Calculated properties

When V2FeNi5 (Pbam) is calculated with DFT-r2SCAN, the mean Bader basin volume (V) is 9.3 Å³, the mean Bader basin volume (Fe) is 11.3 Å³ and the mean Bader basin volume (Ni) is 11.8 Å³.
When BaAu2Ge2 (P4/nmm, #129) is calculated with DFT-r2SCAN, the mean Bader basin volume (Ba) is 25.1 Å³, the mean Bader basin volume (Au) is 25.0 Å³ and the mean Bader basin volume (Ge) is 19.3 Å³.
When CaMn6AlGe5 (Cm, #8) is calculated with DFT-r2SCAN, the mean Bader basin volume (Ca) is 12.6 Å³, the mean Bader basin volume (Mn) is 13.2 Å³, the mean Bader basin volume (Al) is 13.7 Å³ and the mean Bader basin volume (Ge) is 20.2 Å³.
We ran DFT-r2SCAN on CaScCu2 (P4/mmm, #123) and found that its mean Bader basin volume (Ca) is 15.0 Å³, its mean Bader basin volume (Sc) is 11.7 Å³ and its mean Bader basin volume (Cu) is 25.5 Å³.
We ran DFT-r2SCAN on Sc2Ni6C (P4/mmm, #123) and found that its mean Bader basin volume (Sc) is 9.7 Å³, its mean Bader basin volume (Ni) is 13.1 Å³ and its mean Bader basin volume (C) is 8.3 Å³.
When Ca3Pt5Ga6 (Pmmn, #59) is calculated with DFT-r2SCAN, the mean Bader basin volume (Ca) is 12.8 Å³, the mean Bader basin volume (Pt) is 25.2 Å³ and the mean Bader basin volume (Ga) is 15.0 Å³.
We ran DFT-r2SCAN on Ba5Sr (Cmmm, #65) and found that its mean Bader basin volume (Ba) is 62.8 Å³ and its mean Bader basin volume (Sr) is 74.8 Å³.
We ran DFT-r2SCAN on RhPt4Cu4 (I4/mmm, #139) and found that its mean Bader basin volume (Rh) is 14.0 Å³, its mean Bader basin volume (Pt) is 16.4 Å³ and its mean Bader basin volume (Cu) is 10.8 Å³.
When Eu3TcO6 (R-3) is calculated with DFT-r2SCAN, the mean Bader basin volume (Eu) is 16.8 Å³, the mean Bader basin volume (Tc) is 10.9 Å³ and the mean Bader basin volume (O) is 14.7 Å³.
When X1-Ho2SiO5 is calculated with DFT-r2SCAN, the mean Bader basin volume (Ho) is 12.8 Å³, the mean Bader basin volume (Si) is 2.8 Å³ and the mean Bader basin volume (O) is 13.9 Å³.
When Y2Au4Zn (C2/m) is calculated with DFT-r2SCAN, the mean Bader basin volume (Y) is 14.9 Å³, the mean Bader basin volume (Au) is 24.6 Å³ and the mean Bader basin volume (Zn) is 16.4 Å³.
When Ba3Ce2UN6 (C2/m) is calculated with DFT-r2SCAN, the mean Bader basin volume (Ba) is 24.8 Å³, the mean Bader basin volume (Ce) is 17.6 Å³, the mean Bader basin volume (U) is 16.5 Å³ and the mean Bader basin volume (N) is 15.5 Å³.
When BiU2N2 (I4/mmm, #139) is calculated with DFT-r2SCAN, the mean Bader basin volume (Bi) is 35.4 Å³, the mean Bader basin volume (U) is 19.1 Å³ and the mean Bader basin volume (N) is 12.0 Å³.
When RbCdSbS3 (P21/m, #11) is calculated with r2SCAN+rVV10, the mean Bader basin volume (Rb) is 27.6 Å³, the mean Bader basin volume (Cd) is 19.5 Å³, the mean Bader basin volume (Sb) is 23.1 Å³ and the mean Bader basin volume (S) is 31.8 Å³.
We ran DFT-r2SCAN on NiPdAl2 (P4/mmm) and found that its mean Bader basin volume (Ni) is 18.2 Å³, its mean Bader basin volume (Pd) is 21.0 Å³ and its mean Bader basin volume (Al) is 6.3 Å³.
We ran DFT-r2SCAN on SrMg4In8 (I4/mmm, #139) and found that its mean Bader basin volume (Sr) is 22.2 Å³, its mean Bader basin volume (Mg) is 8.0 Å³ and its mean Bader basin volume (In) is 34.2 Å³.